Simulation summary

Calculations on Co3Rh5 (Amm2) (double counting: fixed, bands: r2scan, kelvin: 600) with r²SCAN+DMFT at 600 K with a fixed double counting, paramagnetic yield a DMFT spectral gap in the paramagnetic state of 0.0 eV, a largest persistent on-site moment along one axis in the paramagnetic DMFT solution of 0.90 μ_B and a largest unscreened (instantaneous) local moment along one axis within DMFT of 1.68 μ_B.